Calculations on Al$_3$BaSi in No. 107 with PET-MAD-S 1.6 (machine-learned potential) yield a bulk modulus B$_0$ of 60 GPa.
With PBEsol, we obtain for Al$_2$MgO$_4$ spinel (-3% uniaxial strain along [111]) an energy difference ΔE with respect to the unstrained lattice of 9.606 meV atom⁻¹ and a uniaxial stress (+ tensile, − compressive) of -10.46 GPa.
With HSE06, we obtain for Bi$_2$Au$_2$Ba in No. 11 a calculated energy gap of 0.0 eV.
When unstrained AlCuS2 (chalcopyrite, I-42d) is measured, the band gap is 3.5 eV. With GLLB-SC, we obtain for chalcopyrite AlCuS$_2$ in No. 122 (+3% biaxial strain in the (110) plane) a calculated min. direct gap of 3.571 eV.
With r2SCAN, we obtain for Al$_3$NiCo$_2$ in No. 123 (remark: without LO-TO splitting) a maximum zone-center phonon frequency (no LO-TO splitting) of 403 cm-1.
Calculations on Al$_3$In$_2$N$_5$ in No. 160 (-1% biaxial strain in the (0001) plane) with SevenNet-0+D3(BJ) (machine-learned potential) yield an atomic volume of 12 Å^3/atom.
With HSE06, we obtain for Cu3AgBr4 in P-43m an atomic volume of 25 Å^3/atom.
Calculations on Al$_2$Bi$_2$BaO$_7$ in No. 155 with AM05 (remark: doubtful) yield a hole effective mass m$_h$* harmonically averaged over directions of 4.359 m0.
Calculations on KIn2ClBr2 in I4/mmm with PBEsol yield an electron effective mass of 0.30 m0.
With PBEsol, we obtain for Ag3Al in Cmmm a frequency of the lowest Γ-point optical mode (negative values denote imaginary frequencies) of 37.79 cm-1, an electron-phonon interaction constant lambda of 0.305 and an electronic mean free path at T = 300 K of 17.41 nm.
Calculations on In$_5$MgO$_8$ in No. 216 with r²SCAN-L yield an electronic density of states near the Fermi level (within about 0.4 eV) of 0.081 states/eV per atom.
With r²SCAN+D3(BJ), we obtain for TiZrHf$_2$S$_4$Se$_4$ in No. 12 a unit cell dimension a of 12.05 Å, a unit-cell parameter b of 7.296 Å, a lattice parameter c of 8.637 Å, a crystallographic density D$_x$ of 5.622 g cm⁻³, a mean nearest-neighbor separation of 2.532 Å and a conventional unit cell angle β of 133.0 degrees.